K2S2O5 in P21/m, point defect Vac_S^{0} (next to 2 O), 36-atom cell, from the pure elements by r²SCAN+D4 (remark: doubtful: it includes the strain energy of another functional's geometry) -> energy of formation 3.5 eV
BaCrS2 in P4/nmm by PBEsol+DMFT -> largest long-lived d-shell local moment in the paramagnetic state 3.736 Bohr magnetons, maximum equal-time d-shell moment 3.886 Bohr magnetons
Ge5Si2C in Cmm2, point defect As_C, 1 in 4 by r2SCAN -> substitution energy E_sub -1.9 eV
SnSb2Te4 in R-3m, point defect P_Sb, 1 in 8 by HSE06 (remark: doubtful: it includes the strain energy of another functional's geometry) -> substitution energy E_sub 1.0 eV